formula  symmetry  method  r.m.s. band velocity at the Fermi level [×10⁶ m/s]  Allen–Dynes logarithmically averaged phonon energy [meV]  α²F(ω)/ω-weighted RMS phonon energy [meV]  λ⟨ω²⟩ [meV²]  phonon energy at which the cumulative electron-phonon coupling λ(ω) reaches half its total [meV]  high-energy cut-off of the phonon spectrum [meV]
LaSn₂  Cmmm, No. 65  PBEsol+SOC  0.57  8.6  11  62  8.9  20